Q: What does r2SCAN on HSE06 geometries give for a complex of an Al substitutional on Si and C on the Si site in 3C-silicon carbide (3C polytype, charge 0, spin 1/2, about Cs symmetry, nucleus: C with 1 C at 1.59 Å, 2 Si at 1.94 Å and 1 Al at 2.19 Å, with the most spin)?
A: The net spin on the atom (in its Voronoi cell) is 0.392 electrons.